* LiTaNb₂O₈ in #8: optB86b-vdW (remark: doubtful) directionally averaged hole effective mass (harmonic mean) 3.780 m_0
* RhSbSe in #198, at p = 10 GPa: PBEsol lowest optical-branch frequency at the BZ center (negative for an imaginary mode) 103.3 cm^-1
* IrSnSe4 in C2/m, +0.8% biaxial strain in the (100) plane: rVV10 lowest optical-branch frequency at the BZ center (negative for an imaginary mode) 58.42 cm^-1
* GaAlP₂ in #115, at p = 3 GPa: PBEsol lowest optical-branch frequency at the BZ center (negative for an imaginary mode) 109.5 cm^-1, average lattice thermal conductivity at 300 K 50.12 W/(m K), phonon thermal conductivity κph in the plane normal to c at 300 K 52.81 W/(m K), κL along the c axis at 300 K 44.72 W/(m K), directionally averaged lattice thermal conductivity at 300 K without isotope scattering 51.21 W/(m K)
* Ta₅VN₆ in #174: r2SCAN+SOC (remark: doubtful) DOS within ~0.4 eV of EF 0.141 states/eV per atom
* PtTe2 in P-3m1, +0.75% shear strain between [1-100] and [11-20]: r2SCAN avg. NN distance rNN 2.703 Å, shortest bond length from Pt to its first coordination sphere 2.703 Å, largest Pt–ligand distance in the first coordination shell 2.710 Å
* Li₂MgGeSe₂S₂ in #5: r2SCAN+SOC excess enthalpy over a mechanical mixture of I4̄ Li₂MgGeS₄ and I4̄ Li₂MgGeSe₄ 5.013 meV per atom
* Ti₂RuAgAl₂ in #187: PBEsol (remark: without LO-TO splitting) ω_max(Γ) 339 cm^-1
* CdGa₄P₄Se in #160: r2SCAN directionally averaged hole effective mass (harmonic mean) 0.256 m_0
* Mg₅Y in #65, sheared by +1.2% between the [001] and [100] axes: revTPSS DOS within ~0.2 eV of EF 0.588 states/eV per atom, E_strain 0.363 meV per atom, shearing stress (τ) 0.408 GPa
* NiAl₂S₄ in #12, constrained to the NiGa₂S₄ lattice: HSE06 maximum spin magnetic moment on a single atom 1.576 Bohr magnetons
* MgZnSSe in Pmm2, at 1 GPa: PET-MAD-S 1.6 (machine-learned potential) volume 22.4 Å3/atom